Calculated properties

[DFT (PBEsol)] monoclinic Al6TiW (C2/m, no. 12): formation energy = -0.29 eV/atom
[r2SCAN meta-GGA] YIrAgAl5 (C2/m), +2% uniaxial strain along [010], other dimensions held: density of states within about 0.4 eV of the Fermi level = 0.316 states/eV per atom, energy relative to the unstrained cell = 3.871 meV/atom, uniaxial stress, positive in tension = 3.229 GPa
[r2SCAN meta-GGA] rhombohedral Mg3O8V2Zn (R-3m, no. 166), +2.4% strain along [0001], no Poisson relaxation: mean distance to the nearest neighbour = 1.903 Å, shortest distance from Zn to its first shell of neighbours = 2.112 Å, longest distance from Zn to its first shell of neighbours = 2.112 Å
[DFT (PBEsol)] chalcopyrite BCuSe2 (I-42d, no. 122), at a pressure of 6 GPa: electron effective mass = 0.41 m_e
[HSE06 hybrid DFT] monoclinic NiSi4TiW2 (Pm, no. 6): density of states within about 0.2 eV of the Fermi level = 0.487 states/eV per atom
[DFT (PBEsol)] Hf3Ir2PdZnIn2 (Amm2): formation energy = -0.67 eV/atom
[r2SCAN+D3(BJ)] triclinic C16H4F6P2O2 (P-1, no. 2) (remark: doubtful): hole mass (harmonic mean over directions) = 2.501 m_e
[HSE12] orthorhombic PbPt6Ta (Amm2, no. 38), (100) biaxial strain, ε∥ = +1%, ε⊥ = 0: computed band gap = 0.00 eV
[PBEsol+DMFT] rhombohedral CoFe2Mn3Ni2 (R3m, no. 160): largest lasting moment of a d shell in the paramagnet = 0.950 μB, largest instantaneous moment of a d shell = 2.185 μB, mass enhancement of the quasiparticles = 1.885
[evGW0@r2SCAN] monoclinic C5H10N2O5 (C2/c, no. 15), at a pressure of 1 GPa: computed band gap = 8.56 eV
[DFT (PBEsol)] trigonal Al9Cu4Rh2 (P-3m1, no. 164): volume = 14.8 Å³/atom
[r2SCAN+SOC] BaEuIrZn6 (P3m1): magnetic moment = 0.78 μB/atom
[HSE12+SOC] triclinic bismuth diselenide (P-1, no. 2), at a pressure of 2 GPa: computed band gap = 0.40 eV
[HSE12] δ-Al3Pd2 (P-3m1, no. 164): computed band gap = 0.00 eV
[DFT (PBEsol)] TaNi7 (Fm-3m): volume = 11.2 Å³/atom
[vdW-DF3-opt1] trigonal C6Mo2Si3W (P3m1, no. 156): density of states within about 0.4 eV of the Fermi level = 0.406 states/eV per atom